Simulation summary

[HISS] interstitial-type O defect near the boundary of non-crystalline HfO2 on non-crystalline Al2O3, z = 3.1 Å into a-HfO2 (z = 0 at interface 1), bonding neighbors: q = +2, 2 Hf + 1 O, and q = -2, 3 Hf (remark: one site in one model; includes a wider rearrangement of the stack; the defect moves or rebonds away from this site; not converged with the cell's size; the same calculation in HSE06 missed its lab check): Et − Ev (+2/0), a-HfO2 = 1.21 eV, Et − Ev (0/-2), a-HfO2 = 2.02 eV
[TASK] near-interfacial V_O defect with one N atom added, a-HfO2 on a-SiO2, in the amorphous HfO2, 5.5 Å away from interface 1 (remark: one site in one model; a metastable level in HSE06; the same calculation in HSE06 missed its lab check): Et − Ev (+1/0), a-HfO2 = 1.22 eV
[HSE06] interstitial O near the interface of amorphous HfO2 on amorphous InGaZn4O7, 1.6 Å into the amorphous HfO2 from interface 2, bonded to 1 O at charge +2, bonded to 1 Hf + 1 In + 2 Zn at charge -2 (remark: one site in one model; the defect moves or rebonds away from this site; its depth differs with its charge; this method missed its lab check): Et − Ev (-1/-2), a-HfO2 = 1.96 eV, conduction band minimum of amorphous HfO2 minus the (-1/-2) charge transition level = 3.60 eV
[HSE06] interstitial-type O defect near the boundary of non-crystalline HfO2 on non-crystalline InGaZnO4, z = 5.5 Å into a-HfO2 (z = 0 at interface 2), bonding neighbors: q = +2, 2 Hf + 1 O, and q = -2, 3 Hf (remark: one site in one model; a metastable level; the defect moves or rebonds away from this site; its depth differs with its charge; this method missed its lab check): Et − Ev (+1/0), a-HfO2 = 0.81 eV, conduction band minimum of amorphous HfO2 minus the (+1/0) charge transition level = 4.75 eV, Et − Ev (0/-1), a-InGaZnO4 = 2.35 eV, conduction band minimum of amorphous InGaZnO4 minus the (0/-1) charge transition level = 0.28 eV, Et − Ev (0/-1), a-HfO2 = 1.96 eV, conduction band minimum of amorphous HfO2 minus the (0/-1) charge transition level = 3.59 eV